Calculated properties

Q: What does GW (G₀W₀@PBE) give for B2 CsBr?
A: The theoretical energy gap is 6.4 eV.
As measured, CsBr (Pm-3m) has a band gap of 7.3 eV.

Q: What does PBE0 give for Cs2InGaSe4 [I-42m]?
A: The theoretical energy gap is 3.6 eV.